Computed values

Q: What does rev-vdW-DF2 give for the reaction SiHI* → SiI* + H* on Mo(321) (remark: this method missed its lab check)?
A: The activation energy from the adsorbed reactant is 0.02 eV.

Q: What does optB88-vdW//rev-vdW-DF2 give for formation of cyclo[CCCH2CH2CCCHCH]* and H* from cyclo[CCCH2CH2CCCH2CH]* on the Ru(0001) facet (remark: the same calculation in rev-vdW-DF2 missed its lab check)?
A: The activation energy from the adsorbed reactant is 0.84 eV.